DFT results

compound	case	method	remark	result
bare a-InGaZnO4	C atom (in C2H5; bonded to 2 H and C, and to In of the surface) of reacted ZnEt2 (split into C2H5Zn (on O) and C2H5 (on In)), coverage = 0.86/nm2	PBEsol ΔSCF on r2SCAN+rVV10 geometries	not checked against measurements; one small patch, and a learned potential made the glass; other products may be lower	core-level C 1s binding-energy shift (relative to C bonded to 2 H, C and Zn in gaseous ZnEt2) 0.29 eV
gas-phase EI fragmentation CHF2OCH3 + e⁻ → [OCH3]⁺ (rearrangement ion) + CHF2 + 2e⁻	parent molecule: difluoromethyl methyl ether	ωB97M-V//ωB97X-D3(BJ)	-	thermochemical onset at 0 K 11.45 eV
polar o-ZrO2 with 6.25% of the cations replaced by Er and 1.56% of the O sites left vacant as compensation	(001) layer biaxially strained by -2%, one Zr30Er2O63 quasirandom cell, no configurational averaging	DFT-LDA	not checked against measurements	lattice constant a 5.115 Å; cell length b 4.930 Å; lattice constant c 5.134 Å
P21/c monoclinic phase of HfO2 with Gd dopants at 6.25% of cation sites and charge-neutralizing O vacancies at 1.56% of sites	εxx = εyy = +3% referred to the polar phase's (111) plane, this phase's own lowest-energy orientation, one SQS realization, Hf30Gd2O63	DFT (PBEsol)	not checked against measurements	shortest lattice parameter of the pseudocubic cell 4.990 Å; middle pseudocubic lattice parameter 5.153 Å; max(apc, bpc, cpc) 5.330 Å